{"formula": "CH3 adsorbed on silicon (100)-(2×1) terminated with one H per dimer atom", "case": "molecular adsorption, coverage 0.85 nm⁻²", "xc": "r²SCAN+rVV10", "remark": "at best metastable, as a reacted form is lower in r2SCAN+rVV10; a bond of the surface opens", "E_vac(after adsorption) − E_vac(before adsorption) [eV]": -0.16, "magnitude of the net Hirshfeld spin moment on the adsorbate [Bohr magnetons]": 0.06}